Computed values

monoclinic ordered TaW$_{0.5}$Mo$_{0.5}$ (C2/m, monoclinic), W-site Bi, doped with 20% bismuth
functional: PBEsol
DOS within ~0.4 eV of E$_{F}$: 0.703 states/eV per atom